First-principles data

Calculations on CsCl-type YAs with DFT (PBEsol) yield a density of states N(E) averaged over approximately E_F ± 0.2 eV of 0.590 states/eV per atom and a mean magnitude of the group velocity on the Fermi surface of 3.690 10⁵ m/s.
Calculations on CoNiAs (F-43m, No. 216) with hybrid DFT (HSE06) (remark: doubtful: a missing or small moment may come from starting with too little spin, or none) yield a density of states N(E) averaged over approximately E_F ± 0.2 eV of 0.364 states/eV per atom.
Calculations on LaOs2Ge2 (I4/mmm, No. 139) with hybrid DFT (HSE06) yield a density of states N(E) averaged over approximately E_F ± 0.2 eV of 0.358 states/eV per atom.
Calculations on Pb4HgTe5 (I4/mmm) with vdW-DF-C09 (remark: doubtful: the average over energy may be far from the value at the Fermi level itself, and can even change the other way) yield a density of states N(E) averaged over approximately E_F ± 0.2 eV of 0.159 states/eV per atom.
Calculations on InAs (Fm-3m, No. 225) (at the lattice parameters of InSb) with DFT (PBEsol) yield a density of states N(E) averaged over approximately E_F ± 0.2 eV of 0.738 states/eV per atom and a mean magnitude of the group velocity on the Fermi surface of 7.531 10⁵ m/s.
With hybrid DFT (HSE06), we obtain for L12 Pt3In (Pm-3m) (+1.6% uniaxial strain along [110], other dimensions held) a density of states N(E) averaged over approximately E_F ± 0.2 eV of 0.533 states/eV per atom and a mean magnitude of the group velocity on the Fermi surface of 5.558 10⁵ m/s.
Calculations on NbMoS4 (R3m, No. 160) (+1.5% [11-20]/[1-100] shear strain) with DFT (r2SCAN) yield a density of states N(E) averaged over approximately E_F ± 0.2 eV of 0.439 states/eV per atom.
With vdW-DF2, we obtain for CeSeF (P4/nmm, No. 129) (at the lattice parameters of CeSF) a density of states N(E) averaged over approximately E_F ± 0.2 eV of 1.791 states/eV per atom, a spin polarization near the Fermi level of 99.75 % and a largest local spin magnetic moment μ_spin of 0.978 Bohr magnetons.
With r²SCAN+rVV10, we obtain for PdPbI6 (R-3m) a density of states N(E) averaged over approximately E_F ± 0.2 eV of 0.324 states/eV per atom.
With WC, we obtain for NbW6Al (P4/mmm, No. 123) ((001) in-plane biaxial strain of +2.4%) a density of states N(E) averaged over approximately E_F ± 0.2 eV of 0.816 states/eV per atom.
Calculations on Ni3Ir4 (I4/mmm) with LDA (VWN) yield a density of states N(E) averaged over approximately E_F ± 0.2 eV of 1.381 states/eV per atom.
Calculations on PbInAsSe (R3m, No. 160) (at the lattice parameters of CdInAsSe) with DFT (LDA) yield a density of states N(E) averaged over approximately E_F ± 0.2 eV of 0.263 states/eV per atom and a mean magnitude of the group velocity on the Fermi surface of 4.043 10⁵ m/s.
With DFT (r2SCAN), we obtain for Cu2NiSn (P4/mmm, No. 123) (-4.5% strain along [110], no Poisson relaxation) a density of states N(E) averaged over approximately E_F ± 0.2 eV of 0.386 states/eV per atom, a mean magnitude of the group velocity on the Fermi surface of 7.842 10⁵ m/s, an E(ε) − E(0) of 24.78 meV atom⁻¹ and an axial stress under uniaxial loading (tensile positive) of -14.55 GPa.
With hybrid DFT (HSE06), we obtain for Mo3NP (Cmcm, No. 63) (at the lattice parameters of Cr3NP) a density of states N(E) averaged over approximately E_F ± 0.2 eV of 0.439 states/eV per atom.
With DFT (PBEsol), we obtain for ordered NaSi0.75Ge0.25 (Pmm2, No. 25) a density of states N(E) averaged over approximately E_F ± 0.2 eV of 0.265 states/eV per atom.
Calculations on Ti4ReCo (Cmmm) with SCAN+rVV10 yield a density of states N(E) averaged over approximately E_F ± 0.2 eV of 1.223 states/eV per atom.